DFT results

| crystal | space group | system | method | remark | result |
|---|---|---|---|---|---|
| Fe2PtAl3 | P4/mmm | (101) surface, 11.0 Å film | LDA | - | N(E) within ~0.2 eV of E$_F$ 0.774 states/eV per atom; spin polarisation of the electronic states near the Fermi level -27.33 %; largest on-site spin moment 2.689 μ_B |
| Ba$_4$CaAg | No. 123 | (1 1 0) surface, 11.6 Å film | HSE06 | - | N(E) within ~0.2 eV of E$_F$ 1.074 states/eV per atom |
| Hf2CoSn | P21/m | - | HSE06 | - | N(E) within ~0.2 eV of E$_F$ 0.517 states/eV per atom |
| Ag$_5$Al$_4$ | No. 139 | - | vdW-DF3-opt1 | - | N(E) within ~0.2 eV of E$_F$ 0.353 states/eV per atom |
| PdAuBi$_6$ | No. 148 | (11$\bar{2}$0) surface, 3.5 Å film | PBEsol | doubtful | N(E) within ~0.2 eV of E$_F$ 0.697 states/eV per atom |
| Ga$_2$Al | No. 123 | (0 0 1) surface, 18.4 Å film | LDA (VWN) | - | N(E) within ~0.2 eV of E$_F$ 0.351 states/eV per atom |
| CaMg$_5$Cu$_2$ | No. 71 | (0 1 0) surface, 4.1 Å film | HSE06 | doubtful | N(E) within ~0.2 eV of E$_F$ 0.672 states/eV per atom |
| MnP-type nickel monosilicide | No. 62 | (0 0 1) surface, 13.8 Å film | r2SCAN | - | N(E) within ~0.2 eV of E$_F$ 0.377 states/eV per atom |
| HfNiGa | P-62m | (10-10) surface, 17.6 Å film | SG4 | - | N(E) within ~0.2 eV of E$_F$ 0.505 states/eV per atom |
| Mg$_6$In$_2$Ga | No. 189 | (10$\bar{1}$0) surface, 6.9 Å film | HSE06 | doubtful: the k-mesh, or the interpolation on it, may be too coarse | N(E) within ~0.2 eV of E$_F$ 0.183 states/eV per atom |
| WTiSiC$_3$ | No. 156 | - | r2SCAN+SOC | - | N(E) within ~0.2 eV of E$_F$ 0.357 states/eV per atom |
| Sc$_2$FeIn | No. 123 | - | LDA | - | N(E) within ~0.2 eV of E$_F$ 0.435 states/eV per atom; average band velocity magnitude at E$_F$ 4.197 10⁵ m/s |